Computed values

* yttrium lutetium tantalum sulfide YLuTa2S8 (P2/m), 1:1 superlattice: SevenNet-0+D3(BJ) (machine-learned potential) compression modulus 34 GPa